* Pb$_2$UCoO$_6$ (space group Fm$\bar{3}$m): PBEsol+U maximum site-projected spin moment 2.591 Bohr magnetons